DFT results

CaMg2S3 (No. 164)
functional: GW (G₀W₀@r²SCAN)
calculated least direct gap: 5.47 eV
quasiparticle weight at valence top: 0.79
quasiparticle weight at conduction bottom: 0.82

Cs2CuVS4 (No. 70)
functional: HSE06
calculated least direct gap: 2.64 eV
calculated band gap with spin-orbit coupling: 2.29 eV

TlBaTaSe4 (P21/m)
functional: r²SCAN+rVV10
calculated least direct gap: 2.31 eV
calculated band gap with spin-orbit coupling: 2.18 eV

Pb(NH3)2Cl2 (No. 12)
functional: HSE06
calculated least direct gap: 4.58 eV
calculated band gap with spin-orbit coupling: 3.81 eV
calculated least direct gap with spin-orbit coupling: 4.15 eV

C6H10BaNiO11 (No. 9)
functional: HSE06
calculated least direct gap: 5.88 eV

Sb2AsP (No. 8)
functional: HSE06
calculated least direct gap: 0.61 eV
calculated band gap with spin-orbit coupling: 0.36 eV
calculated least direct gap with spin-orbit coupling: 0.55 eV

SbP5 (Cm)
functional: HSE06
calculated least direct gap: 1.27 eV
calculated band gap with spin-orbit coupling: 1.03 eV
calculated least direct gap with spin-orbit coupling: 1.26 eV

magnesium nitrate (Mg(NO3)2) (No. 205)
functional: GW (G₀W₀@r²SCAN)
calculated least direct gap: 8.35 eV
quasiparticle weight at valence top: 0.79
quasiparticle weight at conduction bottom: 0.82

Cs2K3NaBr6 (C2/m)
functional: HSE06
calculated least direct gap: 5.40 eV
calculated band gap with spin-orbit coupling: 5.24 eV
calculated least direct gap with spin-orbit coupling: 5.24 eV

LiGdOSe (No. 129)
functional: r2SCAN
calculated least direct gap: 3.17 eV

cadmium sulfite-II (No. 14)
functional: HSE06
calculated least direct gap: 4.96 eV
calculated band gap with spin-orbit coupling: 4.96 eV

BaCrS2 (No. 129)
functional: HSE06
calculated least direct gap: 1.14 eV